Simulation summary

H in an interstitial position in amorphous In-Ga-Sn-Zn oxide (In:Ga:Sn:Zn = 2:1:1:2), 145-atom sample no. 6 by DD-PBE0 (remark: a learned potential made the glass; not checked against measurements) => (+1/-1) transition level below the conduction band minimum (most stable site for each charge state, hydride only for charge -1) -0.86 eV, EC − ε(+1/-1) with each charge state at its lowest-energy site -0.59 eV
N_O in amorphous Ga-Zn oxide (Ga:Zn = 1:2), at an O site originally bonded to Ga at 1.85 Å, Zn at 2.01 Å, Zn at 2.01 Å, Zn at 2.10 Å by r²SCAN (remark: a learned potential made the glass; not checked against measurements, and a related check on crystals missed; the RPA puts such levels lower in energy; one site in one model; may include the glass's own relaxation) => (+/-) thermodynamic transition level below the conduction band edge 1.31 eV
interstitial oxygen in amorphous InGaZnO4, at a site where it rests at charge 0 as a peroxide ion, with O bonded to Ga at 2.04 Å, Zn at 2.16 Å, In at 2.27 Å, and O bonded to Ga at 2.06 Å, Ga at 2.15 Å, In at 2.42 Å by DD-PBE0 (remark: a learned potential made the glass; not checked against measurements, and a related check on crystals missed; a single hole may be bound too weakly; one site in one model; includes a lasting rearrangement of the glass; a lower form of another sort isn't counted) => (-/2-) thermodynamic transition level below the conduction band edge 1.86 eV, (-/2-) thermodynamic transition level above the valence band edge 1.67 eV
2H-molybdenum disulfide, Mo-site In by DD-RSH-CAM (remark: a lower state may be missing; this method missed its lab check) => (-/2-) thermodynamic transition level below the conduction band edge 0.37 eV